DFT results

| formula | symmetry | system | theory | remark | result |
|---|---|---|---|---|---|
| A15 Mo3Si | Pm-3n | - | r2SCAN meta-GGA | - | minimum optical phonon frequency ω_min at the Γ point (imaginary modes negative) 147.4 1/cm |
| tetragonal manganese platinum oxide MnPtO₄ | I4₁md | - | DFT-LDA | not the ground state | calculated band gap 0.00 eV |
| rhombohedral Ca₃Sb₂S₄Te₂ | R3̄m | - | rVV10 | - | volume 26.9 Å^3/atom |
| cubic titanium manganese rhodium silicide TiMnRhSi | F4̄3m | - | HSE06 hybrid DFT | - | bulk modulus B 243 GPa |
| tetragonal magnesium mercury oxide Mg₂HgO₃ | I4/mmm | - | DFT (PBEsol) | - | electronic DOS in a window of about ±0.2 eV centered on the Fermi energy 0.053 states/eV per atom; isotropic shear modulus μ (Hill approximation) 50.55 GPa; Young's modulus E in the Hill approximation 135.8 GPa; C11 242.3 GPa; C12 96.31 GPa; C13 113.1 GPa |
| tetragonal MoPtNi₂ intermetallic | I4/mmm | - | r2SCAN meta-GGA | - | E_form -0.11 eV per atom |
| rhombohedral cadmium hafnium tin oxide Cd₂HfSnO₆ | R3 | +3% biaxial (0001) strain at constant perpendicular cell length | r2SCAN meta-GGA | - | mean nearest-neighbour (NN) spacing 2.130 Å; distance from cadmium to the closest atom in its first coordination shell 2.283 Å; maximum distance from Cd to its first-shell neighbors 2.296 Å |
| tetragonal barium strontium zirconium oxide Ba₄Sr₂ZrO₈ | I4/mmm | - | SOGGA | doubtful: it includes the strain energy of another functional's geometry | ΔE_mix vs. Fm3̄m Sr₆ZrO₈ and Fm3̄m Ba₆ZrO₈ 26.08 meV atom⁻¹ |